Computed values

* NaLiCu2S2 (Imm2): HSE12s electron effective mass 0.23 electron masses
* SrAgRhH6 (F-43m): PBEsol volume 10.1 Å³ per atom
* BaAg<sub>2</sub>O<sub>2</sub> (I4<sub>1</sub>/amd): DD-RSH-CAM calculated smallest direct gap 3.743 eV
* InAl3As4 (I-42m), on the lattice of InAl3P4: DD-RSH-CAM calculated smallest direct gap 2.065 eV
* BaLi2P2Sr (Imm2): PET-OMAD-S (machine-learned potential) shear modulus (Hill average) 30.53 GPa, Young's modulus (Hill average) 73.38 GPa, highest zone-centre vibration of the computed cell 412.5 cm⁻¹, energy of mixing from LiBaP and LiSrP in the P63/mmc structure 10.05 meV/atom, Poisson's ratio (Hill average) 0.202, longitudinal speed of sound in a polycrystal 4.775 km/s
* Pb<sub>4</sub>MgS<sub>5</sub> (R-3m): HISS calculated band gap 0.92 eV
* VCu<sub>3</sub> (Pm-3m): rSCAN formation energy 0.18 eV per atom
* SrCu<sub>2</sub>Te<sub>2</sub> (I4/mmm), +1.2% uniaxial strain along [100]: PET-MAD-S 1.6+D3(BJ) (machine-learned potential) energy relative to the unstrained cell 1.047 meV/atom, uniaxial stress, positive in tension 1.162 GPa
* MgZnZr<sub>6</sub>O<sub>2</sub> (Fm-3m): BEEF-vdW bulk modulus 121 GPa
* Na2LaBiS4 (P2/m): SevenNet-l3i5 (machine-learned potential) formation energy -1.31 eV per atom
* MgSc2CAs (P4/mmm), on the lattice of MgSc2CSb: SevenNet-0 (machine-learned potential) lowest optical phonon at the zone centre (negative if imaginary) -80.94 cm⁻¹
* thortveitite (scandium pyrosilicate), at 3 GPa: r2SCAN longest distance from Sc to its first shell of neighbours 2.177 Å, change in volume -1.702 %
* PtCu (Pmmn): r2SCAN density of states within about 0.2 eV of the Fermi level 0.832 states/eV per atom, mean Fermi velocity 3.626 10⁵ m/s, shear modulus (Hill average) 52.75 GPa, Young's modulus (Hill average) 146.2 GPa, Poisson's ratio (Hill average) 0.386, longitudinal speed of sound in a polycrystal 4.239 km/s
* L12 YPd<sub>3</sub>: PBEsol electron-phonon coupling constant λ 0.201, electrons' mean free path at 300 K 18.26 nm
* Mg2Y3Sc (P4/mmm), -3% uniaxial strain along [100]: r2SCAN lowest optical phonon at the zone centre (negative if imaginary) 67.59 cm⁻¹
* EuMg<sub>6</sub>In<sub>2</sub> (P4/mmm): HSE06 shear modulus (Hill average) 19.45 GPa, Young's modulus (Hill average) 49.59 GPa, elastic constant C11 61.44 GPa, elastic constant C12 15.00 GPa, elastic constant C13 32.39 GPa, elastic constant C33 48.62 GPa
* Rb<sub>2</sub>CrBr<sub>4</sub> (I4/mmm): HISS volume 35.0 Å³ per atom
* Pb<sub>2</sub>Sn<sub>2</sub>SeS<sub>2</sub>Te (Pmmm): mBEEF volume 28.3 Å³ per atom
* InAlSeS (P3m1): HSE06+D3 lattice constant a 3.781 Å, lattice constant c 8.355 Å, density 4.059 g/cm³, mean distance to the nearest neighbour 2.480 Å, mean distance from In to its 4 nearest neighbours 2.611 Å
* Zr<sub>7</sub>Mo (P4/mmm): r2SCAN calculated band gap 0.00 eV
* Cs<sub>2</sub>CaS<sub>2</sub>O<sub>8</sub> (R-3m): PBEsol electron effective mass 0.51 electron masses
* Y<sub>2</sub>ScInN<sub>4</sub> (P4mm), -1% biaxial strain in the (001) plane: r2SCAN lattice constant a 3.345 Å, lattice constant c 9.511 Å, density 6.143 g/cm³, mean distance to the nearest neighbour 2.296 Å, shortest distance from Sc to its first shell of neighbours 2.256 Å, longest distance from Sc to its first shell of neighbours 2.365 Å
* AlB<sub>4</sub>P<sub>3</sub>As<sub>2</sub> (R3m), at 6 GPa: r2SCAN lowest optical phonon at the zone centre (negative if imaginary) 89.24 cm⁻¹
* Y4Te3 (R-3m): PBEsol density 5.971 g/cm³, mean distance to the nearest neighbour 3.020 Å, lattice constant a 4.123 Å, lattice constant c 41.85 Å, mean distance from the Y site to its first shell of neighbours 3.030 Å